S phase (Al2CuMg), neutral Mg vacancy defect, simulation box of 32 atoms / r²SCAN / mean outward shift of the defect site's first shell of neighbours -0.022 Å / largest shift of a host atom 0.066 Å
ordered Sc0.5In0.5N [R-3m], neutral Sc vacancy defect, simulation box of 28 atoms / GGA-PBE / mean outward shift of the defect site's first shell of neighbours 0.182 Å / largest shift of a host atom 0.183 Å
ordered Ge0.5Si0.5O2 [P-421m], neutral O vacancy defect (next to 2 Ge and 1 Si), simulation box of 24 atoms / GGA-PBE / mean outward shift of the defect site's first shell of neighbours -0.172 Å / largest shift of a host atom 0.623 Å
CoNiSi4 [C2/m], neutral Si-on-Co antisite, 36-atom cell / GGA-PBE / mean outward shift of the defect site's first shell of neighbours 0.130 Å / largest shift of a host atom 0.185 Å
Al4ScYN6 [Cm], neutral Al vacancy defect (site 2 of 2), simulation box of 36 atoms / GGA-PBEsol / mean outward shift of the defect site's first shell of neighbours 0.270 Å / largest shift of a host atom 0.325 Å
ordered CdTe0.5Se0.5 [P-4m2], neutral Te vacancy defect, simulation box of 32 atoms / GGA-PBE / mean outward shift of the defect site's first shell of neighbours -0.116 Å / largest shift of a host atom 0.849 Å
NiFeN [P4/mmm], neutral Ni vacancy defect, simulation box of 24 atoms / GGA-PBE / mean outward shift of the defect site's first shell of neighbours 0.004 Å / largest shift of a host atom 0.083 Å
ordered Cd0.5Zn0.5Te [R3m], neutral Te vacancy defect (next to 3 Cd and 1 Zn), simulation box of 28 atoms / GGA-PBE / mean outward shift of the defect site's first shell of neighbours -0.385 Å / largest shift of a host atom 0.773 Å
sodium metasilicate [Cmc21], neutral Na vacancy defect, simulation box of 36 atoms / GGA-PBEsol / mean outward shift of the defect site's first shell of neighbours 0.148 Å / largest shift of a host atom 0.233 Å
ScYN2 [P4/mmm], neutral N vacancy (next to 4 Sc and 2 Y), 32-atom cell / GGA-PBEsol / mean outward shift of the defect site's first shell of neighbours 0.094 Å / largest shift of a host atom 0.142 Å
ordered InP0.6Sb0.4 [Cm], neutral P vacancy defect (site 3 of 3), simulation box of 30 atoms / r²SCAN / mean outward shift of the defect site's first shell of neighbours -0.153 Å / largest shift of a host atom 0.650 Å
Y2GeSiO7 [Cm], neutral Y vacancy, 33-atom cell / GGA-PBE / mean outward shift of the defect site's first shell of neighbours 0.393 Å / largest shift of a host atom 0.737 Å
ZnMnTe2 [R3m], neutral Te on the Mn site, simulation box of 28 atoms / GGA-PBEsol (remark: not the ground state) / mean outward shift of the defect site's first shell of neighbours 0.277 Å / largest shift of a host atom 1.256 Å
NbTiSr2O6 [P4/mmm], neutral O vacancy defect (next to 2 Nb), simulation box of 30 atoms / DFT-LDA / mean outward shift of the defect site's first shell of neighbours -0.103 Å / largest shift of a host atom 0.167 Å
willemite-II silicon nitride, neutral Si on the N site, simulation box of 28 atoms / GGA-PBE / mean outward shift of the defect site's first shell of neighbours 0.327 Å / largest shift of a host atom 0.327 Å
Al3PAs2 [I-4m2], neutral Al-on-As antisite, 30-atom cell / r²SCAN / mean outward shift of the defect site's first shell of neighbours 0.102 Å / largest shift of a host atom 0.143 Å